{"formula": "Ba₂Sr₂Se₃Te", "sg": "Pmmm", "case": "-2% isotropic strain within the (001) plane", "xc": "HSE06", "calculated min. direct gap [eV]": 2.497, "strain energy E_s [meV per atom]": 6.811, "mean biaxial stress (tension positive) [GPa]": -1.614}
{"formula": "BaSrAu2S2H2", "sg": "P4mm", "case": "on the lattice of BaSrAu2S2F2", "xc": "HSE06", "calculated min. direct gap [eV]": 1.463}
{"formula": "KAsH₄", "sg": "C2", "xc": "DD-r²SCANH", "calculated min. direct gap [eV]": 4.258}
{"formula": "MgCd2ZnTe4", "sg": "R3m", "xc": "HSE06", "calculated min. direct gap [eV]": 1.740}